Computed values

1. P substituted for Cu at the (211) twin boundary of θ-phase CuAl2, solute swapped for a Cu atom 0.7 Å from the plane of the boundary, one per 0.74 nm² of boundary area: r2SCAN (remark: not checked against measurements) segregation energy from a substitutional site in bulk CuAl2 (negative if bound) -0.21 eV
2. Cl substituting for Cu at the metastable form of the coincidence interface of Al-terminated θ-CuAl2(001) with N-terminated WC-type TaN(0001), substituting on the most open Cu site, one solute atom per 1.08 nm², matched at 3:15 surface cells, rotated by 15°, TaN strained by 0.1% and -3.7%: r2SCAN (remark: not checked against measurements; an idealized interface, with no sites tried inside the TaN; the clean interface may be only metastable; a lower structure may exist; the solute relaxes over 1 Å off that site) segregation energy from a substitutional site in bulk CuAl2 (negative if bound) -2.61 eV
3. Al substituting for Cu at the coincidence interface of Al-terminated θ-CuAl2(001) with O-terminated α-quartz SiO2(0001), substituting on the most open Cu site, one antisite atom per 1.08 nm², matched at 3:5 surface cells, rotated by 15°, SiO2 strained by 3.5% and -0.4%: r2SCAN (remark: not checked against measurements; an idealized interface, with no sites tried inside the SiO2; the partner has distorted) segregation energy from a substitutional site in bulk CuAl2 (negative if bound) -0.23 eV